[r²SCAN + a Boltzmann size-effect model] B20 AlPt, (111) surface orientation, [10-1] transport direction, no grain boundaries, purely diffuse surface scattering (remark: not checked against measurements; its bulk resistivity comes from a calculation that missed its lab check; leaves out conduction by topological surface states): electrical resistivity as a 5 nm thin film at 295 K = 60.2 μΩ·cm, electrical resistivity as a 10 nm thin film at 295 K = 42.1 μΩ·cm, electrical resistivity as a 20 nm thin film at 295 K = 32.1 μΩ·cm
[r²SCAN + a Boltzmann size-effect model] L12 Ga3Sc [Pm-3m, No. 221], single-crystalline, (110) top surface, in-plane current with I ⟂ [001], specularity parameter p = 0 at all surfaces (remark: not checked against measurements; its bulk resistivity comes from a calculation that missed its lab check): electrical resistivity as a 5 nm thin film at 295 K = 20.6 μΩ·cm, electrical resistivity as a 10 nm thin film at 295 K = 16.6 μΩ·cm, electrical resistivity as a 20 nm thin film at 295 K = 14.5 μΩ·cm
[r²SCAN + a Boltzmann size-effect model] η2-AlCu, single-crystalline, (001) top surface, in-plane current with I ⟂ [010], specularity parameter p = 0 at all surfaces (remark: not checked against measurements; its bulk resistivity comes from a calculation that missed its lab check): electrical resistivity as a 5 nm thin film at 295 K = 18.9 μΩ·cm, electrical resistivity as a 10 nm thin film at 295 K = 12.9 μΩ·cm, electrical resistivity as a 20 nm thin film at 295 K = 9.46 μΩ·cm
[r²SCAN + a Boltzmann size-effect model] tetragonal Ir2Si2Y [I4/mmm, No. 139], single-crystalline, (111) top surface, in-plane current with I ⟂ [1-10], specularity parameter p = 0 at all surfaces (remark: not checked against measurements; its bulk resistivity comes from a calculation that missed its lab check): electrical resistivity as a 5 nm thin film at 295 K = 23.3 μΩ·cm, electrical resistivity as a 10 nm thin film at 295 K = 17.9 μΩ·cm, electrical resistivity as a 20 nm thin film at 295 K = 15.0 μΩ·cm
[r²SCAN + a Boltzmann size-effect model] hexagonal Cu3Sn [P6_3/mmc, No. 194], single-crystalline, (0001) top surface, in-plane current with I ⟂ [11-20], specularity parameter p = 0 at all surfaces (remark: not checked against measurements; its bulk resistivity comes from a calculation that missed its lab check): electrical resistivity as a 5 nm thin film at 295 K = 14.0 μΩ·cm, electrical resistivity as a 10 nm thin film at 295 K = 11.2 μΩ·cm, electrical resistivity as a 20 nm thin film at 295 K = 9.49 μΩ·cm
[r²SCAN + a Boltzmann size-effect model] hexagonal vanadium diboride, (10-11) surface orientation, [-12-10] transport direction, no grain boundaries, purely diffuse surface scattering (remark: not checked against measurements; its bulk resistivity comes from a calculation that missed its lab check): electrical resistivity as a 5 nm thin film at 295 K = 17.0 μΩ·cm, electrical resistivity as a 10 nm thin film at 295 K = 13.0 μΩ·cm, electrical resistivity as a 20 nm thin film at 295 K = 10.9 μΩ·cm
[r²SCAN + a Boltzmann size-effect model] orthorhombic NbPd2 [Immm, No. 71], orientation-averaged, single crystal, diffuse surface scattering (p = 0) (remark: not checked against measurements; its bulk resistivity comes from a calculation that missed its lab check): electrical resistivity as a 5 nm thin film at 295 K = 24.0 μΩ·cm, electrical resistivity as a 10 nm thin film at 295 K = 18.9 μΩ·cm, electrical resistivity as a 20 nm thin film at 295 K = 16.2 μΩ·cm, electrical resistivity as a 50 nm thin film at 295 K = 14.6 μΩ·cm
[r²SCAN + a Boltzmann size-effect model] HfCo2Si2 [I4/mmm], (001) top surface, current along [100], single crystal with fully diffuse surfaces (remark: not checked against measurements; its bulk resistivity comes from a calculation that missed its lab check): electrical resistivity as a 5 nm thin film at 295 K = 37.4 μΩ·cm, electrical resistivity as a 10 nm thin film at 295 K = 28.6 μΩ·cm, electrical resistivity as a 20 nm thin film at 295 K = 23.3 μΩ·cm